Calculated properties

harmonic transition-state theory on optB88-vdW//rev-vdW-DF2 gives the reaction Ti(N(CH3)2)2Cl2* → Ti(CH3NCH2)(N(CH3)2)Cl2* + H* on Si-terminated C54-TiSi2(111) (remark: the same calculation in rev-vdW-DF2 missed its lab check on barriers; the barrier may be too low, as DFT didn't follow the whole path) a base-10 logarithm of the forward reaction rate constant in s⁻¹ at 200 °C of 0.0, a base-10 logarithm of the forward reaction rate constant in s⁻¹ at 300 °C of 2.3, a base-10 logarithm of the forward reaction rate constant in s⁻¹ at 400 °C of 3.9, a log10 of the reverse reaction rate per site in s⁻¹ at unit coverages and 300 °C of 6.7 and a log10 of the reaction probability per gas-surface collision at 300 °C of -3.8. ωB97M-V//ωB97X-D3(BJ) predicts that the gas-phase dissociation Ta(OEt)4 → Ta(OEt)3 + OEt (remark: not checked against measurements; a structure keeps a stray imaginary mode) has a 0 K bond dissociation energy of 3.72 eV. RPBE gives Mo-decorated Σ5 (210)[001] symmetric tilt GB in face-centred cubic Ir (1.21 solute atoms per nm²) (remark: the same calculation in r2SCAN missed its lab check) a minimum segregation energy over all sites, relative to the most stable bulk Ir site (negative if bound) of -0.08 eV. r2SCAN+rVV10 predicts that the reaction MoO2Cl2 → MoOCl2* + O* on TiC(100) (clean surface) (1.21 nm² cell) has a d_TS(Mo–O) of the bond cleaved in the reaction of 2.58 Å and a TS imaginary frequency (lower bound) of 144 cm⁻¹. r2SCAN+rVV10 predicts that CHF3 on Ru(0001) precovered with 0.25 ML O in hcp sites, (2×2) cell (coverage 0.99 per nm², intact) (remark: not checked against measurements) has an adsorption energy, negative when adsorption is favourable of -0.43 eV. r2SCAN+rVV10 predicts that a free-standing (110) film of 4 cation layers cut from rutile (P42/mnm) GeO2 (2×1 cell, with 2 × (O replaced by 2 F) on each face per 36 Å² cell) (remark: not checked against measurements) has an interlayer relaxation between cation layers 1 and 2 relative to the bulk (numbered from the surface, averaged over both faces) of 0.2 % and an interlayer relaxation between cation layers 2 and 3 relative to the bulk (numbered from the surface, averaged over both faces) of -0.2 %. transition-state theory on ωB97M-V//r2SCAN+rVV10 predicts that MoO2Cl2 adsorbed on a full inhibitor layer of CF3COOH (bound by CF3COOH + OH* → C2O2F3* + H2O; 3.6 per nm²) on amorphous Al2O3 with 7.2 OH per 100 Å² of surface (1.11 nm² cell, gas at 10 Pa) (remark: not checked against measurements; one patch of a glass that a learned potential made; the slab has a lower form; with estimated vibrations) has a log10(equilibrium coverage) of the molecularly adsorbed species at 400 °C, as a fraction of sites and with reactions neglected of -7.9. ωB97M(2)//PBE0-D3(BJ) gives the gas-phase reaction Sr(OiPr)2 → SrH(OiPr) + Me2CO (remark: not checked against measurements) a reaction enthalpy ΔH_r at T = 298 K of 211.0 kJ mol⁻¹.